{"formula": "BaCF", "sg": "C2/m", "case": "(010) surface plane, 8.7 Å film", "xc": "r2SCAN+rVV10", "ionization potential [eV]": 4.25}
{"formula": "LiPoO₂Br", "sg": "P2₁/m", "case": "(010) surface plane, 8.2 Å film", "xc": "HSEsol", "ionization potential [eV]": 7.15}
{"formula": "BiLuO₂", "sg": "R3̄m", "case": "(112̄0) surface plane, 3.4 Å film", "xc": "r2SCAN meta-GGA", "ionization potential [eV]": 3.83}
{"formula": "MgAs₂", "case": "(001) thin film, about 8 Å thick, with P for the outermost As", "xc": "DFT (PBEsol)", "ionization potential [eV]": 4.57}
{"formula": "Ga₃In₃SSe₅", "sg": "Cm", "case": "2D slab, 2 layers", "xc": "HSE06+D3", "remark": "doubtful", "ionization potential [eV]": 6.10}
{"formula": "LiSb3O4Cl2", "sg": "Amm2", "case": "(110) surface, 5.6 Å film", "xc": "HISS", "remark": "doubtful: the cell's symmetry or starting geometry may have kept it from a lower structure", "ionization potential [eV]": 6.17}
{"formula": "FeSrO₆I", "sg": "P312", "case": "(112̄0) surface plane, 5.2 Å film", "xc": "HISS", "remark": "not the ground state", "ionization potential [eV]": 7.64}
{"formula": "SnSi₆C", "sg": "Cm", "case": "(010) surface plane, 5.5 Å film", "xc": "TPSS", "ionization potential [eV]": 4.88}
{"formula": "In4PAs3", "sg": "Cm", "case": "(010) surface, 6.4 Å film", "xc": "HSE06 hybrid DFT", "ionization potential [eV]": 5.38}
{"formula": "ordered InAs₀.₂Sb₀.₈", "sg": "I4̄", "case": "(100) surface plane, 5.1 Å film", "xc": "r2SCAN+D4", "ionization potential [eV]": 4.60}
{"formula": "Tl₂HSBr", "sg": "P2₁/m", "case": "(100) surface plane, 12.0 Å film", "xc": "HSE06 hybrid DFT", "ionization potential [eV]": 5.41}
{"formula": "Ge₂Bi₂Se₅", "sg": "Cm", "case": "(010) surface plane, 11.5 Å film", "xc": "r2SCAN meta-GGA", "ionization potential [eV]": 4.78}
{"formula": "NaMg2AlSe4", "sg": "I-42m", "case": "(100) surface, 9.4 Å film", "xc": "DFT (PBEsol)", "ionization potential [eV]": 5.73}
{"formula": "BiLi₉Sb₂", "sg": "Immm", "case": "(001) surface plane, 13.9 Å film", "xc": "HSE06 hybrid DFT", "ionization potential [eV]": 3.98}
{"formula": "KCs₂I₃", "sg": "P3̄m1", "case": "(112̄0) surface plane, 7.9 Å film", "xc": "r2SCAN meta-GGA", "ionization potential [eV]": 5.27}
{"formula": "PbMg₂S₃", "sg": "P3̄m1", "case": "(112̄0) surface plane, 3.8 Å film", "xc": "r2SCAN meta-GGA", "ionization potential [eV]": 5.93}
{"formula": "ZrSeTe", "sg": "P6₃mc", "case": "2D slab, 3 layers", "xc": "HSE06+D3(BJ)", "ionization potential [eV]": 5.12}
{"formula": "Ga3AlP3Sb", "sg": "R3m", "case": "(11-20) surface, 7.9 Å film", "xc": "r2SCAN meta-GGA", "ionization potential [eV]": 5.29}
{"formula": "ordered AlAs₀.₂₅Sb₀.₇₅", "sg": "P3m1", "case": "(112̄0) surface plane, 4.3 Å film", "xc": "HSE06 hybrid DFT", "ionization potential [eV]": 5.81}
{"formula": "Al₅PAsSb₃", "sg": "Imm2", "case": "(100) surface plane, 8.4 Å film", "xc": "HSE06 hybrid DFT", "ionization potential [eV]": 5.24}
{"formula": "TlCuSe", "sg": "P4/nmm", "case": "sheet, 2 layers", "xc": "MS0", "ionization potential [eV]": 3.03}
{"formula": "tetragonal NbYO₄", "case": "(001) surface plane, 10.9 Å film", "xc": "DFT (PBEsol)", "ionization potential [eV]": 7.27}
{"formula": "BeK₂Rb₂As₂", "case": "(112̄0) thin film, about 8 Å thick (on the ordered crystal's own axes), with Zn for the outermost Be", "xc": "SOGGA", "ionization potential [eV]": 2.75}
{"formula": "ordered Mg₀.₅Zn₀.₅Te", "sg": "Pnma", "case": "(001) surface plane, 11.5 Å film", "xc": "r2SCAN meta-GGA", "ionization potential [eV]": 5.11}
{"formula": "orthorhombic CdCu₂GeSe₄", "case": "(110) surface plane, 10.4 Å film", "xc": "DFT-LDA", "ionization potential [eV]": 4.97}
{"formula": "MoWSnS₆", "sg": "Cm", "case": "2D slab, 2 layers", "xc": "DFT-LDA", "ionization potential [eV]": 5.64}
{"formula": "Sn3Si6C", "sg": "Imm2", "case": "(010) surface, 3.9 Å film", "xc": "r2SCAN meta-GGA", "ionization potential [eV]": 4.88}
{"formula": "Ta₂BaO₆", "sg": "C2/m", "case": "(110) surface plane, 14.3 Å film", "xc": "HISS+SOC", "ionization potential [eV]": 8.26}
{"formula": "CsCNSe", "sg": "Pnma", "case": "(010) surface plane, 6.3 Å film", "xc": "HSE12", "ionization potential [eV]": 6.08}
{"formula": "ZnSb₂", "sg": "P4₃2₁2", "case": "(100) surface plane, 8.9 Å film", "xc": "DFT (PBEsol)", "ionization potential [eV]": 4.89}
{"formula": "AgCsBr₂", "case": "(100) thin film, about 10 Å thick, with Li for the outermost Ag", "xc": "DFT (PBEsol)", "ionization potential [eV]": 5.24}
{"formula": "LaSe2", "sg": "Immm", "case": "(100) surface, 8.6 Å film", "xc": "TASK", "ionization potential [eV]": 4.74}